compound; symmetry; case; functional; remark; frequency at which the cumulative κ_L reaches 50% of its total [THz]; phonon mean free path (MFP) at which cumulative κ reaches 50% of the total [nm]
wurtzite AlN; P63mc; interstitial Zn, charge +2, no free-carrier scattering, 1e20 defects/cm³, 300 K, relaxation-time approximation; HSE06 (partly with r2SCAN force constants) + T-matrix and Boltzmann transport; "the same calculation in r2SCAN missed its lab check on dopants that give free carriers; the defect's scattering is probably a little low"; 4.2; 140
β-gallium oxide; C2/m, No. 12; interstitial Cu atom, +1 charge state, 1 × 10²⁰ defects per cm³, at 300 K within the relaxation time approximation, excluding scattering by free carriers; HSE06 (partly with r2SCAN force constants) + T-matrix and Boltzmann transport; "the same calculation in r2SCAN missed its lab check on dopants that give free carriers; the defect's scattering is probably a little low"; 2.1; 70